- amorphous HfO2 with 6.7 × 10¹⁴ F atoms/cm², reaction [C6H6N]H* + Ru(EtCp)2 → [C6H6N]Ru(EtCp)* + EtCpH (Ru(EtCp)2 = bis(ethylcyclopentadienyl)ruthenium) at a full inhibitor layer of aniline (bound by aniline → aniline*; 3.3 per nm²), less one molecule per cell,, lateral cell area: 1.19 nm²: r2SCAN+rVV10 (remark: not checked against measurements; one patch of a glass that a learned potential made; other bonds change too; the slab has a lower form) energy change of reaction from isolated reactants to adsorbed products 1.11 eV, reaction energy from the separated reactants to the separated products 2.07 eV
- clean TiN(100) surface, reaction Mo(cht)(CO)3 → C10H7MoO3* + H* (by C-H scission, on the surface's metal atoms; Mo(cht)(CO)3 = tricarbonyl(cycloheptatriene)molybdenum) at a full inhibitor layer of trimethoxy(propyl)silane (bound by Si(nPr)(OMe)3 → SiC5H13O2* + CH3O*; 1.7 per nm²), less one molecule per cell,, lateral cell area: 1.78 nm²: r2SCAN+rVV10 (remark: not checked against measurements; its electronic state is in doubt) energy change of reaction from isolated reactants to adsorbed products -1.30 eV
- clean Ru(0001), reaction [C8H17S]* + Ru(tmm)(CO)3 → [C8H17S]Ru(tmm)(CO)2* + CO (Ru(tmm)(CO)3 = tricarbonyl(trimethylenemethane)ruthenium) at a full inhibitor layer of 1-octanethiol (bound by OctSH → C8H17S* + ½ H2; 5.7 per nm²), less one molecule per cell,, lateral cell area: 1.57 nm²: r2SCAN+rVV10 (remark: not checked against measurements; the reference layer relaxed to a lower form) reaction energy from the separated reactants to the separated products 0.40 eV
- a-SiO2 with an OH site density of 4.1 sites/nm², reaction O-H* + Mn(iPr-amd)2 → O-Mn(iPr-amd)* + HiPr-amd (Mn(iPr-amd)2 = bis(N,N'-diisopropylacetamidinato)manganese) at a full inhibitor layer of (dimethylamino)trimethylsilane (bound by SiMe3(NMe2) + H* → SiC3H9* + C2H7N; 2.8 per nm²), lateral cell area: 1.45 nm²: HSE06-D3(BJ)//r2SCAN+rVV10 (remark: not checked against measurements; one patch of a glass that a learned potential made; the slab has a lower form) energy change of reaction from isolated reactants to adsorbed products 1.22 eV, reaction energy from the separated reactants to the separated products 0.44 eV
- β-Si3N4(0001) (surface groups per nm²: 6.0 Si-H, 6.0 NH), reaction Si-H* + HfCp(NMe2)3 → Si-Hf(C5H5)(NMe2)2* + HNMe2 (HfCp(NMe2)3 = (cyclopentadienyl)tris(dimethylamido)hafnium), lateral cell area: 1.50 nm²: ωB97M-V//r2SCAN+rVV10 (remark: not checked against measurements) reaction energy from the separated reactants to the separated products 0.69 eV
- clean Mo(110), reaction MoO2Cl2 → MoO2Cl* + Cl* at a full inhibitor layer of iodoethane (bound by EtI → C2H5* + I*; 2.6 per nm²), lateral cell area: 1.54 nm²: optB88-vdW//r2SCAN+rVV10 (remark: not checked against measurements; the inhibitors move aside, over an unknown barrier) energy change of reaction from isolated reactants to adsorbed products -3.07 eV
- clean W(110), reaction HfCpCl3 → Hf(C5H5)Cl2* + Cl* (HfCpCl3 = trichloro(cyclopentadienyl)hafnium) at a full inhibitor layer of butanethiol (bound by BuSH → C4H9S* + ½ H2; 6.1 per nm²), less one molecule per cell,, lateral cell area: 1.48 nm²: optB88-vdW//r2SCAN+rVV10 (remark: not checked against measurements; the inhibitors move aside, over an unknown barrier; the reference layer relaxed to a lower form) energy change of reaction from isolated reactants to adsorbed products 1.34 eV
- clean Cu(111), reaction Mo(C6H6)2 → Mo(C6H6)* + C6H6*, lateral cell area: 0.88 nm²: RPBE//r2SCAN+rVV10 (remark: not checked against measurements; a structure isn't fully relaxed) energy change of reaction from isolated reactants to adsorbed products 0.33 eV